Simulation summary

ordered TaSnS₃.₅Se₀.₅ (P3m1), As_S (site 1 of 7), 1 in every 28 substituted by optB88-vdW (remark: doubtful: it includes the strain energy of another functional's geometry) => substitution energy 1.77 eV